{"compound": "Mg(fluoropyrazine)[Pt(CN)4] at −1.1% strain", "method": "PBE-D4", "binding of SO2 [kJ/mol]": 68.8, "binding of CO2 [kJ/mol]": 38.8, "density [g/cm³]": 1.76, "largest sphere that passes [Å]": 3.9}